{"compound": "SrICl", "space_group": "Pnma", "method": "r²SCAN", "volume [Å³/atom]": 31.3}
{"compound": "LiSi8", "space_group": "Cm", "method": "r²SCAN", "formation energy [eV/atom]": 0.07}